Sc<sub>4</sub>AlInN<sub>6</sub> (space group No. 65)
functional: PET-OMat-S+D3(BJ) (machine-learned potential)
remark: doubtful: the cell and its end members may not have kept one structure
mixing energy relative to Sc<sub>2</sub>InN<sub>3</sub> and Sc<sub>2</sub>AlN<sub>3</sub> in the I4/mmm structure: 20.47 meV per atom